Simulation summary

Within r²SCAN on HSE06 geometries, interstitial H neighboring Mg at the B position in cubic BN (boron nitride) (F-43m, No. 216) (charge -1, spin 1/2, about C3v symmetry, nucleus: N with 4 B at 1.54 to 1.61 Å, 1.83 Å from the atom with the most spin, mean of 3 alike) (remark: this charge is never the stable one) is found to have a quadrupole coupling eQVzz/h of ¹⁴N of 0.23 MHz and a net spin on the atom (in its Voronoi cell) of 0.054 electrons.
The band of the O-H stretch of hydrogen-bonded OH bonded to two Hf (the lower in wavenumber of 2 such; one mode per cell) at the reacting site after the step O-H* + (O)2HfCl2* → (O)3HfCl* + HCl (earlier: HfCl4 binds at O-H and loses Cl as HCl, then the grafted group loses Cl as HCl to another O-H; one surface proton had also moved) on hydroxyl-covered monoclinic HfO2(001) with 7.6 bridged OH groups per nm² (1.1 nm² surface cell) was studied in DFT-PBEsol (remark: such values missed their lab check in r2SCAN+rVV10; the product may have lower forms), where its harmonic wavenumber equals 2546 cm-1.
A native Si interstitial neighboring substitutional Ge in diamond cubic elemental silicon (Fd-3m, No. 227) (spin-polarized, total moment 0 μB at charge state +2 and 1 μB at charge state +1) was studied in DFT-HSE06 (remark: one charge is never the lowest (negative U)), where its transition level above valence band (+2/+1) equals 0.71 eV and its transition level below conduction band (+2/+1) equals 0.43 eV.
B diffusion along the Σ11 (113)[1-10] symmetric tilt grain boundary in bcc W was studied in DFT-PBEsol (remark: the same calculation in r2SCAN missed its lab check), where its energy of the substitutional B above the most stable state of B there equals 1.96 eV and its energy of the interstitial B above the most stable state of B there equals 0.00 eV.
Within HSE06 on r²SCAN geometries, an O atom (bonded to 3 In; 3.08 Å from the defect) at an O vacancy (charge 0; the missing O was bonded to 2 In and 2 Zn; nearest metals In at 1.7 Å, Zn at 1.7 Å, In at 2.4 Å, Zn at 2.7 Å and Zn at 3.1 Å) in a-InGaZnO (In:Ga:Zn = 5:1:6) (remark: such values missed their lab check; a learned potential made the glass) is found to have a quadrupole coupling C_Q of ¹⁷O of 4.67 MHz.
Within RPBE on r²SCAN geometries, Be at the B position in hexagonal TiB2 (titanium diboride) (P6/mmm, No. 191) (remark: not checked against measurements; may not be converged with the cell's size) is found to have a solution energy (against bulk Be and bulk B) of 1.25 eV.
Within HISS, a native C interstitial in 3C-carborundum (F-43m, No. 216) (spin-polarized, total moment 0 μB at charge state +2 and 1 μB at charge state +1) (remark: this method missed its lab check) is found to have a transition level above valence band (+2/+1) of 1.23 eV and a transition level below conduction band (+2/+1) of 1.52 eV.
tetragonal (P42/nmc) ZrO2 with Si on 3.12% of the cation sites and Ce on 3.12% of the cation sites (stress-free, one quasi-random Zr30SiCeO64 cell) was studied in DFT (LDA) (remark: not checked against measurements), where its mean optical permittivity equals 5.63.
An O atom (bonded to 1 Ga and 2 Zn; 1.68 Å from the defect) at interstitial H (charge +1; as a hydroxyl; nearest metals Zn at 2.3 Å, Zn at 2.3 Å, Zn at 2.4 Å, Zn at 2.6 Å and Zn at 2.9 Å) in gallium zinc oxide (amorphous, 1 Ga per 5 Zn) was studied in LAK on r²SCAN geometries (remark: such values missed their lab check; a learned potential made the glass), where its quadrupole coupling C_Q of ¹⁷O equals 3.57 MHz.
an O vacancy with added NH near the interface of HfO2/SiO2 on Si(001) (model 2) (0.0 Å deep in Si, interface 1, top SiO2/Si(001) interface) was studied in DFT-r2SCAN (remark: one site in one model; one charge is only metastable; the passivant doesn't stay bonded at the defect; the same calculation in HSE06 missed its lab check), where its transition level above valence band of Si (+1/0) equals -1.52 eV, its transition level above valence band of Si (0/-1) equals 2.38 eV, its transition level above valence band of Si (0/-2) equals 1.70 eV and its transition level above valence band of Si (-1/-2) equals 1.02 eV.
Within r²SCAN-D4//ωB97X-D3(BJ), the gas-phase abstraction pathway from Al(C2H5)3 + F to Al(CH3CH)(C2H5)2 + HF is found to have a reaction enthalpy at 298 K of -188.7 kJ/mol.
Within harmonic transition-state theory on r²SCAN+rVV10//rev-vdW-DF2, the reaction CH2CCHCCH* → CH2CCHCC* + H* on Al-terminated NiAl(100) (remark: the same calculation in rev-vdW-DF2 missed its lab check on barriers) is found to have a log10 of the forward rate constant in s⁻¹ (200 °C) of 0.9, a log10 of the forward rate constant in s⁻¹ (300 °C) of 3.1, a log10 of the forward rate constant in s⁻¹ (400 °C) of 4.7, a log10 of the backward rate constant in s⁻¹ (300 °C, per site at unit coverages) of 5.3 and a log10 of the reaction probability per collision from the gas (300 °C) of 0.0.
Within LAK on r²SCAN geometries, an O atom (bonded to 3 In and 1 Zn; 3.20 Å from the defect) at an O vacancy with one H 3.1 Å away (charge -1; as H on metal; the missing O was bonded to 3 In; the metals nearest to the vacant site are In at 1.5 Å, In at 2.1 Å, In at 2.4 Å, Zn at 2.4 Å and In at 3.6 Å) in indium zinc oxide (amorphous, 2 In per 1 Zn) (remark: such values missed their lab check; a learned potential made the glass; it may ionize in a larger cell; metals trap two of the electrons, and in HSE06 such forms are almost never as stable as charge +1; includes a lasting rearrangement of the glass) is found to have a quadrupole coupling C_Q of ¹⁷O of -3.25 MHz.
Within rev-vdW-DF2, the band of the C-H stretch of CH bonded to two C and two Ru (one mode per cell) at the reacting site after the step RuCp2 → C10H9Ru* + H* (RuCp2 dissociates at a C-H bond of a ring) on Ru(0001) + 1/4 ML O (hcp hollows, 2×2) (1.0 nm² surface cell) (remark: such values missed their lab check in r2SCAN+rVV10; the product may have lower forms) is found to have a harmonic wavenumber of 2983 cm-1.
gaseous GaO (name: gallium monoxide) was studied in binary-encounter-Bethe (BEB) theory on Hartree-Fock orbitals with an ωB97M-V threshold (remark: not checked against measurements), where its electron-impact ionization rate coefficient (Maxwellian electrons, kT = 2 eV) equals 1.6e-16 m³/s, its electron-impact ionization rate coefficient (Maxwellian electrons, kT = 3 eV) equals 1.3e-15 m³/s, its electron-impact ionization rate coefficient (Maxwellian electrons, kT = 5 eV) equals 7.6e-15 m³/s and its electron-impact ionization rate coefficient (Maxwellian electrons, kT = 10 eV) equals 3.6e-14 m³/s.
Within r²SCAN+rVV10, aniline adsorbed on α-cristobalite SiO2(101) with 4.9 Cl per nm² (associative (non-dissociative) adsorption at 0.61 nm⁻²) is found to have a net Bader charge on the adsorbate of 0.00 e and a vacuum level shift on adsorption of 0.02 eV.
Zn2SnO4 (P4122) with 12.5% Ce substitution for Zn (3.1×10²¹ cm⁻³) (neutral impurity under periodic boundary conditions, site surrounded by 4 O, cell held at the undoped r2SCAN lattice, without spin-orbit coupling) was studied in DFT-r2SCAN (remark: not checked against measurements), where its mean energy of the lowest majority-spin Ce f level in the conduction band (above the valence band edge) equals 3.47 eV, its bottom of the lowest majority-spin Ce f level in the conduction band (above the valence band edge) equals 3.45 eV, its top of the lowest majority-spin Ce f level in the conduction band (above the valence band edge) equals 3.49 eV, its filling of the lowest majority-spin Ce f level in the conduction band equals 100 % and its share on Ce of the lowest majority-spin Ce f level in the conduction band equals 98 %.
Within ωB97M-V/SMD//B3LYP-D4, the third transition state in the aqueous cleavage of the Si-O bond of Si(C(CH3)3)(OH)2-OSiH3 (a cluster model of a low-k film or a silane's monolayer) by HF with H3O⁺ (3 further explicit waters, etchant at 1 mol/L, its parts already together, associative path; at this point: H transfer) is found to have a Si-O Wiberg bond order (bond to the leaving group) of 0.34, an intrinsic atomic orbital charge on the central Si of 1.80 e and an intrinsic atomic orbital charge on the leaving O of -0.83 e.
Within r²SCAN on r²SCAN+rVV10 geometries, a surface O atom (bonded to 2 Ga, and to Hf of the adsorbate; 1.4 Å below the adsorbate-free surface's top heavy atom) beside the adsorbed product of the step O-Hf(NEtMe)3* + H2O → O-Hf(NEtMe)2(OH)* + HNEtMe (earlier: Hf(NEtMe)4 binds at O-H and loses NEtMe as HNEtMe) on amorphous InGaZnO4 with 6.9 OH groups/nm² (coverage 0.86 × 10¹⁴ cm⁻²) (remark: one small patch, and a learned potential made the glass; the surface is metastable, as it has a lower form; the product may have lower forms) is found to have a Bader charge of O (ground state) of -1.31 e and a Bader charge of O (with the core hole, counting its charge) of -0.79 e.
Within harmonic transition-state theory on RPBE//rev-vdW-DF2, H2* → 2 H* on cobalt/silicon-terminated CoSi(100) precovered with 17.9 hydrogen atoms per square nanometre (supercell area of 1.17 nm²) (remark: getting through the layer probably has a higher barrier) is found to have a log10 of the forward rate constant in s⁻¹ (200 °C) of 7.2, a log10 of the forward rate constant in s⁻¹ (300 °C) of 7.7, a log10 of the forward rate constant in s⁻¹ (400 °C) of 8.0, a log10 of the backward rate constant in s⁻¹ (300 °C, per site at unit coverages) of 13.1 and a log10 of the reaction probability per collision from the gas (300 °C, if the layer doesn't block it) of -4.9.
The reaction Si-O + H2 → Si-H + H-O of one molecule with one Si-O bond in amorphous Hf2Si2O5N2 (at one 1.63 Å bond picked as typical, with the attacked Si bonded to 1 O and 3 N, and the leaving O to 2 Si at an angle of 132° to the bond) was studied in transition-state theory on r²SCAN+rVV10 (remark: not checked against measurements; a learned potential made the glass; may be several orders of magnitude too high; the search is unsure in glasses with a metal; the highest of 2 saddles; rough, as the saddle's unstable mode wasn't resolved; the attacked bond doesn't fully break; a higher saddle may lie on the way; the search may have missed a lower form; no tunnelling or back reaction), where its log10 of the rate constant in s⁻¹ (once the molecule is beside the bond, 25 °C) equals -32.9 and its log10 of the rate per bond in s⁻¹ (in equilibrium with the gas at 1 bar, 25 °C) equals -35.9.
An N atom (bonded to 4 Ti at 1.97 to 2.23 Å and 1 La at 2.36 Å; bonded to the added La; in the electrode's outer plane) at La on Ti's site (1.0 Å outside the electrode's outer plane) in a stack of monoclinic HfO2(010) slab contacted on both sides by TiN(001) was studied in LAK ΔSCF on r²SCAN geometries (remark: atoms' shifts narrowly missed their lab check; one small model of the interface; the stack has a lower, rebuilt form; includes a wider rearrangement of the stack), where its core-level N 1s binding-energy shift (relative to the same atom without the defect) equals -0.43 eV.
Vacancy-assisted Bi migration in hexagonal Ti5Si3 (pentatitanium trisilicide) (P6_3/mcm, No. 193) (substitutional on the Ti site, paired with V_Ti) was studied in PBEsol on r²SCAN geometries (remark: not checked against measurements), where its solute-vacancy binding energy (positive if they attract) equals 0.42 eV.
Within HSE06//r²SCAN+rVV10, the clean (110) surface of InP following HCl adsorption to a coverage of 6.1 molecules/nm² (1.47 nm² supercell) (remark: a rebuilt layer, which a real surface needn't reach; r2SCAN+rVV10 missed its lab check on level shifts) is found to have a highest occupied level of the slab's upper half (relative to vacuum) of -7.64 eV and a lowest unoccupied level of the slab's upper half (relative to vacuum) of -5.37 eV.
Within HSE06 on r²SCAN geometries, an O atom (bonded to 3 Ga; 3.47 Å from the defect) at an O vacancy holding one H (charge +1; as H on metal; the missing O was bonded to 3 Ga; nearest metals Ga at 1.7 Å, Ga at 2.7 Å, Ga at 2.8 Å, Ga at 3.1 Å and Ga at 3.4 Å) in gallium zinc oxide (amorphous, 5 Ga per 1 Zn) (remark: such values missed their lab check; a learned potential made the glass) is found to have a quadrupole coupling C_Q of ¹⁷O of 4.99 MHz.
Ti72W18N10 in amorphous form (generated by melt quenching) was studied in r²SCAN on PBEsol geometries (remark: a learned potential made the glass), where its rough share of the projected density of states at the Fermi level (on Ti) equals 83 %, its rough share of the projected density of states at the Fermi level (on W) equals 16 % and its rough share of the projected density of states at the Fermi level (on N) equals 0.0 %.
N in place of O at the 180° domain wall on (010) in polar orthorhombic (Pca21) HfO2 (with the tetragonal pattern kept and the polar layers in register, at +1% biaxial strain across the polar axis, charge -1, defect at (0.25, 0.75, 0.25) of the non-polar parent's cell, 3-fold O site, one defect per 53 Å² of wall, wall moving with oxygen staying in its cation tetrahedron) was studied in LDA on r²SCAN+rVV10 geometries (remark: not checked against measurements; uncorrected for its images' field, which can attract the wall), where its highest overall climb for the wall to pass the defect (easier direction) equals 0.351 eV and its highest overall climb for the wall to pass the defect (harder direction) equals 0.353 eV.
Within r²SCAN+rVV10, perovskite BaZrO3 with 1 Sc for Zr and 1 interstitial H in 8 formula units (lowest arrangement found, stress-free, space group Pm) (remark: not checked against measurements) is found to have a theoretical band gap of 3.66 eV.
Within DFT-PBEsol, planar-constrained hexagonal h-AlN doped with Hf on 6.25% of cation sites and charge-balanced by 2.08% cation vacancies (on a wurtzite-phase (0001) template at 0% epitaxial strain, single quasirandom Al44Hf3N48 supercell) (remark: the same calculation in HSE06 missed its lab check) is found to have a theoretical band gap (counting any defect levels) of 2.64 eV.
Within DFT-r2SCAN, Al at the Ni position in cubic NiSi2 (nickel disilicide) (Fm-3m, No. 225) (remark: not checked against measurements) is found to have a solution energy (against bulk Al and bulk Ni) of 3.11 eV.
A Zn atom (bonded to 4 O; 3.73 Å from the defect) at an O vacancy (charge +2; the missing O was bonded to 1 In and 3 Zn; nearest metals Zn at 2.1 Å, Zn at 2.1 Å, In at 2.5 Å, Zn at 2.8 Å and In at 3.3 Å) in indium zinc oxide (amorphous, 1 In per 3 Zn) was studied in LAK on r²SCAN geometries (remark: such values missed their lab check; a learned potential made the glass; the sign means little, as η is near 1), where its quadrupole coupling C_Q of ⁶⁷Zn equals -24.7 MHz.
Within DD-PBE0 on HSE06 geometries, Si at the Al position neighboring Hf at the Al position in α-aluminium oxide (charge +1, spin 1/2, about C3 symmetry, nucleus: Al with 6 O at 1.83 to 2.05 Å, 3.37 Å from the atom with the most spin, mean of 3 alike) (remark: this charge is never the stable one; the isotropic part lacks core polarization) is found to have an isotropic ²⁷Al hyperfine coupling a of 3.55 MHz and an axial ²⁷Al hyperfine coupling b (A∥ = a + 2b) of 0.50 MHz.